First-principles data

formula & symmetry & case & functional & remark & result & experimental value \\
\hline
gas-phase reaction Si(OMe)3(OEt) → Si(OH)(OMe)3 + C2H4 & - & - & transition-state theory on ωB97M-V//PBE0-D3(BJ) & not checked against measurements & log10 of the high-pressure rate constant in s⁻¹ (200 °C) -15.6; log10 of the high-pressure rate constant in s⁻¹ (300 °C) -10.5; log10 of the high-pressure rate constant in s⁻¹ (400 °C) -6.9 & - \\
diamond cubic elemental silicon & Fd$\bar{3}$m, No. 227 & iron at an interstitial site (Fe$_{\mathrm{i}}$), charge 0, spin 1, about Td symmetry, nucleus: Si with 4 Si at 2.36 Å, 5.94 Å from the atom with the most spin, mean of 12 alike & r2SCAN on HSE06 geometries & - & net spin on the atom (in its Voronoi cell) 0.001 electrons & - \\
gaseous chlorodimethylindium (InMe2Cl) & - & Cl atom (bonded to In), free molecule & PBEsol ΔSCF on r2SCAN+rVV10 geometries & its lab check passed, but lacked some of these elements & core-level Cl 2p3/2 binding energy (from the vacuum level, calibrated to one measured line) 204.31 eV; core-level Cl 2p3/2 binding-energy shift (relative to Cl bonded to H in gaseous HCl) -3.08 eV & - \\
aqueous Si–N bond hydrolysis in the silicon nitride model cluster Si(NHSiH$_3$)$_2$(NH$_2$)-NH$_2$ with assistance from H$_2$PO$_4$⁻ & - & explicit solvation by 3 further H2O, 1 mol dm⁻³ etchant, by an associative mechanism & ωB97M-V/C-PCM//B3LYP-D4 & this method missed its lab check; the change with temperature is unreliable; ωB97M-V's Si-N barriers are far below those from measured etch rates & log10 of the Eyring rate per bond in s⁻¹ (80 °C, 1 mol/L of etchant) 4.5; log10 of the Eyring rate per bond in s⁻¹ (160 °C, 1 mol/L of etchant) 4.2 & - \\
Si dangling bond backed by three Si atoms near the interface of SiO$_2$ on Si$_{0.75}$Ge$_{0.25}$(001) under strain to Si & - & 0.8 Å into the Si0.75Ge0.25 from interface 2, total charge +1, reaction: Si-H → bare Si + H in a nearby bond & HISS & one path at one site in one model; the same calculation in HSE06 missed its lab check & energy of the transition state relative to the neutral passivated site alone and a hole at the valence edge of Si0.75Ge0.25 2.55 eV & - \\
activated complex of the gas-phase reaction in which SiH$_4$ silylates WCl$_5$ to yield W(SiH$_3$)Cl$_4$ and HCl & - & on the doublet potential energy surface & ωB97X-D3(BJ) & - & W-Cl distance (breaking bond) 2.68 Å; W-Cl Mayer bond order (breaking bond) 0.48; H-Si distance (breaking bond) 1.89 Å; H-Si Mayer bond order (breaking bond) 0.21; W-Si distance (forming bond) 2.66 Å; W-Si Mayer bond order (forming bond) 0.75 & - \\
dinickel silicide & Pnma, No. 62 & (101) surface, outer planes as cut: Si/Ni/Ni/Ni at depths of 0.0/0.2/0.3/0.7 Å, axes: 5.0 × 3.7 × 7.0 Å & optB88-vdW//rev-vdW-DF2 & not checked against measurements & work function 4.94 eV & Ni2Si (Pnma): work function 4.79 eV (polycrystal) \\
monoclinic P21/c HfO$_2$ co-doped with In (12.5%) and Ta (12.5%) on the cation sublattice & - & cell and ions relaxed to zero stress, single Hf$_{24}$In$_4$Ta$_4$O$_{64}$ SQS cell & DFT-PBEsol & not checked against measurements & calculated band gap (counting any defect levels) 3.36 eV & - \\
perovskite SrTiO3 with 1 Zr for Ti in 4 formula units & - & (001) film at +1% biaxial strain, space group P1 & r2SCAN+rVV10 & not checked against measurements; for one orientation of the dopants & strain energy relative to the stress-free cell 19.2 meV per formula unit; mean in-plane stress (positive if tensile) 3.0 GPa & - \\
Hf$_2$Si$_2$O$_5$N$_2$ in non-crystalline form & - & reaction Hf-O + H2O → Hf-OH + H-O of one molecule with one Hf-O bond, for one 2.21 Å Hf–O bond chosen for its low-energy transition state, attacked Hf coordinated by 6 O, leaving O by 3 Hf, Hf–O–Hf angles 99° and 137° to that bond & transition-state theory on r2SCAN+rVV10 & not checked against measurements; a learned potential made the glass; other bonds change too; may be several orders of magnitude too high; the search is unsure in glasses with a metal; the attacked bond doesn't fully break; no tunnelling or back reaction & log10 of the rate constant in s⁻¹ (once the molecule is beside the bond, 25 °C) 1.3; log10 of the rate per bond in s⁻¹ (in equilibrium with the gas at 1 bar, 25 °C) 1.3 & - \\
non-crystalline In–Ga–Zn oxide with [In]:[Ga]:[Zn] = 2:2:1 & - & O atom (bonded to 1 In and 2 Ga; 2.98 Å from the defect) at interstitial H (charge -1; as a hydroxyl; nearest metals Zn at 2.3 Å, Ga at 2.4 Å, Ga at 2.4 Å, In at 2.8 Å and In at 2.9 Å) & DFT-r2SCAN & not checked against measurements; a learned potential made the glass; it may ionize in a larger cell; metals trap two of the electrons, and in HSE06 such forms are almost never as stable as charge +1; without the cell's charged background, about 0.2 eV higher per unit of positive charge; with the core hole its sign may differ & initial-state O 1s binding-energy shift (relative to its element's mean in the defect-free film) -0.02 eV; initial-state O 1s binding-energy shift (relative to the same atom without the defect) 0.00 eV & - \\
Zr(NMe2)4 adsorbed on α-cristobalite SiO2(101) with 4.9 single silanols per nm² & - & adsorbed as the whole molecule, 0.61 per square nanometre & r2SCAN+rVV10 & at best metastable, as a reacted form is lower in r2SCAN+rVV10 & deformation energy of the surface 0.33 eV; deformation energy of the adsorbate 0.20 eV; interaction energy of the deformed adsorbate and surface -1.74 eV; nonlocal dispersion term of the adsorption energy -0.51 eV & - \\
La- and F-doped o-HfO$_2$ (Pca2₁), La on 12.5% of cation sites and F on 6.25% of anion sites & - & zero stress, single Hf$_{28}$La$_4$O$_{60}$F$_4$ SQS cell, homogeneous polarization switching with polar and spacer layers interchanged & r2SCAN+rVV10 & - & mean travel of the anions relative to the cations 0.512 Å; effective charge of an anion over its travel -1.89 e & - \\
omega-tungsten diboride & - & - & optB88-vdW//rev-vdW-DF2 & not checked against measurements & harmonic free energy of formation at 200 °C -0.306 eV/atom; harmonic free energy of formation at 300 °C -0.307 eV/atom; harmonic free energy of formation at 400 °C -0.308 eV/atom & - \\
supported Ag_3 cluster on bare MgO(100) & - & best structure from the search, no reaction with the substrate & r2SCAN+rVV10 & this method missed its lab check & binding energy per atom against isolated adatoms (positive if bound) 0.77 eV; energy to detach one atom as an isolated adatom 0.89 eV; energy per atom relative to the bulk metal 1.65 eV; binding energy per atom against free atoms (positive if bound) 1.52 eV & - \\
LaNiSn$_2$ & Cmcm, No. 63 & r2SCAN-optimized geometry with lattice parameters a < c < b & DFT-HSE06 & - & ballistic conductance per area (across the (001) plane) 0.456 ×10¹⁵ S/m²; ballistic conductance per area (across the (100) plane) 0.429 ×10¹⁵ S/m²; ballistic conductance per area (across the (010) plane) 0.354 ×10¹⁵ S/m²; ballistic conductance per area (across the (110) plane) 0.430 ×10¹⁵ S/m²; ballistic conductance per area (across the (101) plane) 0.438 ×10¹⁵ S/m²; ballistic conductance per area (across the (011) plane) 0.455 ×10¹⁵ S/m² & - \\
aqueous reaction of water with the SiGe model cluster SiH$_3$-GeH$_3$ that breaks the Si–Ge bond & - & direct reaction in pure water with 3 more waters included explicitly, no intermediate adduct & ωB97M-V/SMD//B3LYP-D4 & this method missed its lab check; ωB97M-V's barriers for Ge and SiGe are far above those from measured etch rates & Gibbs energy barrier at 25 °C (largest rise from the reactants or any minimum reached first) 107.8 kJ/mol; log10 of the Eyring rate per bond in s⁻¹ (25 °C, in pure water) -6.1 & - \\
the aqueous oxidation of the Si-Ge bond of SiH2(OH)-Ge(SiH3)3 (a cluster model of SiGe) by H2O2 & - & 3 further explicit waters, etchant at 1 mol/L, multistep oxidation & r2SCAN-D4/SMD//B3LYP-D4 & this method missed its lab check; ωB97M-V's barriers for Ge and SiGe are far above those from measured etch rates & Gibbs energy barrier at 25 °C (largest rise from the reactants or any minimum reached first) 59.2 kJ/mol; log10 of the Eyring rate per bond in s⁻¹ (25 °C, 1 mol/L of etchant) 2.4 & - \\
diamond-cubic germanium & Fd$\bar{3}$m, No. 227 & zinc at an interstitial site (Zn$_{\mathrm{i}}$), total magnetization (μB): 1 for q = +1, 0 for q = 0 & DFT-r2SCAN & such values missed their lab check & emission width at 0 K (electron capture at charge +1) 0.03 eV; emission width at 0 K (hole capture at charge 0) 0.03 eV & - \\
Au$_2$InGa$_2$ & P6$_3$/mmc, No. 194 & - & RPBE + Boltzmann transport & the same calculation in r2SCAN missed its lab check & phonon-limited resistivity at 295 K (along a) 15.4 μΩ cm; phonon-limited resistivity at 295 K (along c) 27.8 μΩ cm; phonon-limited resistivity at 295 K (averaged over directions) 18.1 μΩ cm & - \\
non-crystalline In–Ga–Zn oxide with [In]:[Ga]:[Zn] = 3:1:2 & - & Zn atom (bonded to 4 O; 3.25 Å from the defect) at an O vacancy holding one H (charge -1; as H on metal; the missing O was bonded to 2 In, 1 Ga and 1 Zn; nearest metals Ga at 1.9 Å, Zn at 1.9 Å, In at 2.1 Å, In at 2.3 Å and In at 3.7 Å) & DFT-r2SCAN & not checked against measurements; a learned potential made the glass; metals trap two of the electrons, and in HSE06 such forms are almost never as stable as charge +1; without the cell's charged background, about 0.2 eV higher per unit of positive charge; with the core hole its sign may differ & initial-state Zn 1s binding-energy shift (relative to its element's mean in the defect-free film) 0.03 eV; initial-state Zn 1s binding-energy shift (relative to the same atom without the defect) 0.14 eV & - \\
Si DB with Si_2O backbonding near the interface of Al$_2$O$_3$/SiO$_2$/Si(001) & - & depth 0.5 Å in the Si, lower (001) face against SiO$_2$, interface 4 & DFT-r2SCAN & one site in one model; the same calculation in HSE06 failed its lab check & effective correlation energy U (charge 0) 0.89 eV & - \\
fluorinated ($\bar{1}$11)-oriented slab of monoclinic HfO$_2$ with 18.3 × 10¹⁴ fluorine atoms per cm² & - & reaction HfH* + F* + H2(g) → HfH2* + HF(g) at a top Hf atom (originally bonded to already come out onto the surface, 6.3 Å from its site, and has 6 F), restructured surface, 1.31 nm² supercell & ωB97M-V//r2SCAN+rVV10 & not checked against measurements; the surface has many rebuilt forms, and lower ones may exist; the surface is metastable, as it has a lower form & reaction energy of the ligand's uptake 2.06 eV & - \\
dangling bond on a silicon atom with two Si and one O nearest neighbors, in the vicinity of the HfSiO$_4$/Si(001) interface & - & 0.6 Å into the Si from interface 2, the lower (001) face of Si against HfSiO4, total charge +1, reaction: Si-H + H in a bond of the channel → bare Si + H2 & HISS + transition-state theory with a kT/h prefactor & one path at one site in one model; the same calculation in HSE06 missed its lab check & log10 of the zero-point-corrected forward rate per second (at 125 °C) -10.7; log10 of the zero-point-corrected forward rate per second (at 400 °C) -0.8; log10 of the zero-point-corrected reverse rate per second (at 125 °C) 0.9; log10 of the zero-point-corrected reverse rate per second (at 400 °C) 6.0 & - \\
the reaction NH3* + Cl* → NH2* + HCl* on Ru/Si-terminated CsCl-type RuSi(110) & - & - & optB88-vdW//rev-vdW-DF2 & not checked against measurements & reaction energy (each species adsorbed separately) 1.14 eV & - \\
hexafluoroacetylacetone (enol) adsorbed on bare amorphous InGaZnO4 & - & coverage 0.86 per nm², intact & HSE06-D3//r2SCAN+rVV10 & not checked against measurements; one small patch, and a learned potential made the glass; at best metastable, as a reacted form is lower in r2SCAN+rVV10; a bond of the surface opens & adsorption energy (negative if bound) -2.20 eV & - \\
freestanding (011)-oriented nonpolar Pbcn ZrO$_2$ thin film with a thickness of 7 cation layers & - & indices defined for lattice constants 5.0, 5.6, 5.2 Å, nothing adsorbed & r2SCAN+rVV10 & not checked against measurements; the Pbcn crystal isn't quite a minimum; the film left that phase as it relaxed, and what it became depends on the search & spacing between cation layers 1 and 2 (counted from the surface, mean of both faces) 1.482 Å; spacing between cation layers 2 and 3 (counted from the surface, mean of both faces) 1.951 Å; spacing between cation layers 3 and 4 (counted from the surface, mean of both faces) 1.782 Å & - \\
C$_2$H$_2$ on unpassivated, bare Co(0001) & - & adsorbed as the whole molecule, 1.19 per square nanometre & r2SCAN+rVV10 & this method missed its lab check & adsorption energy (negative if bound) -3.11 eV & - \\
wurtzite gallium mononitride & P6$_3$mc, No. 186 & vacancy-hydrogen pair (V$_{\mathrm{Ga}}$–H$_{\mathrm{i}}$), charge 0, spin 1, about Cs symmetry, nucleus: Ga with 4 N at 1.89 to 1.98 Å, 4.7 Å from the atom with the most spin & DD-PBE0 on HSE06 geometries & the isotropic part lacks core polarization & isotropic ⁶⁹Ga hyperfine coupling a -10.6 MHz; axial ⁶⁹Ga hyperfine coupling b (A∥ = a + 2b) 1.02 MHz & - \\
TaF$_5$ on clean TiN(100) & - & adsorbed as the whole molecule, 0.86 per square nanometre & r2SCAN+rVV10 & - & net Bader charge on the adsorbate -0.67 e; work function change on adsorption 1.29 eV & - \\
amorphous Al$_2$O$_3$ film on bixbyite-phase In$_2$O$_3$(001) & - & Al atom (bonded to 5 O at 1.82 to 1.94 Å; 5.6 Å into the amorphous Al2O3 from the interface) in a stack & DFT-HSE06 & one small model of the interface & intrinsic-atomic-orbital (IAO) charge of Al (ground state) 1.33 e & - \\
β-trisilicon tetranitride & P6$_3$/m, No. 176 & hydrogen-oxygen pair (H$_{\mathrm{i}}$–O$_{\mathrm{i}}$), charge +1, C1 symmetry, local vibrational mode: the 2nd highest of 2, a bend or wag of H across its bond to O & DFT-r2SCAN & - & share of the mode's kinetic energy (on the defect's H) 0.86; share of the mode's kinetic energy (on the defect's O) 0.07; share of the mode's kinetic energy (on an N 1.49 Å from the defect's O) 0.05; angle of the motion from the c axis (for the defect's H) 76 degrees & - \\